- cubic BaTiO3 (Pm-3m), +2% uniaxial strain along [111], other dimensions held: r²SCAN strain energy 5.211 meV/atom, σ<sub>uniaxial</sub> (tensile > 0) 6.819 GPa
- shandite Ni<sub>3</sub>Pb<sub>2</sub>S<sub>2</sub>, biaxially strained by +3% in the (0001) plane: GGA-PBE (remark: doubtful) strain energy 8.017 meV/atom
- LaPd<sub>3</sub>Se<sub>4</sub> (Pm-3n, no. 223), biaxially strained by +0.75% in the (110) plane: PET-MAD-S 1.6 (machine-learned potential) strain energy 0.996 meV/atom, avg. in-plane stress (+ = tension) 0.924 GPa
- ordered Hf<sub>0.5</sub>Ti<sub>0.5</sub>O<sub>2</sub> (Pc, no. 7), biaxially strained by -0.5% in the (001) plane: GGA-PBE strain energy 0.647 meV/atom, avg. in-plane stress (+ = tension) -1.638 GPa
- InGa<sub>5</sub>N<sub>6</sub> (Cm, no. 8), biaxially strained by +3% in the (001) plane: GFN1-xTB (tight binding) strain energy 11.70 meV/atom, avg. in-plane stress (+ = tension) 4.433 GPa
- RbAlSiO<sub>4</sub> (P6<sub>3</sub>, no. 173), ε_[11-20] = +3%, uniaxial: PET-OMAD-S+D3(BJ) (machine-learned potential) strain energy 3.453 meV/atom, σ<sub>uniaxial</sub> (tensile > 0) 2.607 GPa
- Pb<sub>3</sub>Sn<sub>2</sub>Se<sub>2</sub>Te<sub>3</sub> (I4mm, no. 107), ε_[110] = -3%, uniaxial: GGA-PBE strain energy 10.61 meV/atom, σ<sub>uniaxial</sub> (tensile > 0) -3.591 GPa
- CsCl-type HgMn, ε_[001] = -1%, uniaxial: PET-OMat-S (machine-learned potential) strain energy 0.042 meV/atom, σ<sub>uniaxial</sub> (tensile > 0) -0.125 GPa